Computed values

HSE predicts that the (0001) surface plane of Sc4RhNi2 (R-3m) (7.2 Å thick film) has a work function Φ of 2.75 eV.